Computed values

Crystal; Case; Theory; Remark; Result; expt.
Nb3Rh/N-terminated diamond(001); -; r2SCAN with HSE06 band edges; this method failed its lab check; "electron barrier 3.26 eV; hole barrier 2.03 eV"; -
Fm-3m PaN(100) on P41212 SiO2(001); -; r2SCAN+rVV10 with HSE06 band edges; this method failed a lab check: a barrier's change between two metals on one substrate; "electron barrier 2.56 eV; hole barrier 5.00 eV"; -
Zr3Si2/Si(001); -; r2SCAN with HSE06 band edges; this method failed its lab check; "electron barrier 0.18 eV; hole barrier 0.94 eV"; -
Cmcm VB(111)/Pnma Ca2SiO4(100); -; r2SCAN+rVV10 with HSE06 band edges; this method failed a lab check: a barrier's change between two metals on one substrate; "electron barrier 2.44 eV; hole barrier 3.49 eV"; -
Mo2S3/β-Ga2O3(100); -; r2SCAN with HSE06 band edges; this method failed its lab check; "electron barrier 2.23 eV; hole barrier 1.95 eV"; -
Ho on CdS(0001); -; r2SCAN with HSE06 band edges; "this method failed a lab check: a barrier's change between two contacts on one III–V crystal; this method failed a lab check: a barrier's change between two nitrides or other such compounds on Si or Ge; 4f levels left out"; "electron barrier -0.46 eV; hole barrier 2.62 eV"; -
P63/mmc Ti(10-11) on P-3m1 MgO2H2(0001); -; r2SCAN+rVV10 with HSE06 band edges; this method failed a lab check: a barrier's change between two metals on one substrate; "electron barrier 1.53 eV; hole barrier 5.02 eV"; -
ZrZn/GaN(0001); -; r2SCAN with HSE06 band edges; this method failed its lab check; "electron barrier 0.76 eV; hole barrier 2.39 eV"; -
AlF3(01−12) with a Cd(0001) overlayer; -; r2SCAN+rVV10 with HSE06 band edges; -; electron barrier 1.22 eV; -
PdSn3/O-terminated diamond(111); -; r2SCAN with HSE06 band edges; this method failed its lab check; "electron barrier 4.18 eV; hole barrier 1.12 eV"; -
ZrN on O-terminated diamond(111); -; r2SCAN with HSE06 band edges; this method failed its lab check; "electron barrier 3.69 eV; hole barrier 1.60 eV"; -
Pmn21 WTe2(001)/Pnma Sn2S3(001); -; r2SCAN+rVV10 with HSE06 band edges; this method failed a lab check: a barrier's change between two metals on one substrate; "electron barrier 0.42 eV; hole barrier 0.81 eV"; -
P63/mmc Ti(10-11)/P63/mmc MoS2(0001); -; r2SCAN+rVV10 with HSE06 band edges; this method failed a lab check: a barrier's change between two metals on one substrate; "electron barrier 0.71 eV; hole barrier 0.73 eV"; Ti on MoS2: Schottky barrier for electrons = 0.05 eV (exfoliated flake, low-temperature transistor I-V)
Tb0.8B0.2O1.5/4H-SiC; -; r2SCAN with hybrid band edges; "a learned potential made the glass; this method failed a lab check: barrier for electrons; 4f levels left out"; electron barrier 0.431 eV; -
Pt(111) on SrF2(111) (fluorite structure); -; r2SCAN+rVV10 with HSE06 band edges; -; electron barrier 4.71 eV; -
S substituting for Si at the Y3Si5(0001)/Si(111) interface; impurity sheet density 1.3×10¹⁴ cm⁻²; r2SCAN; "a lone dopant may differ; an idealized interface; this method failed its lab check"; "electron barrier 0.07 eV; hole barrier 0.71 eV"; -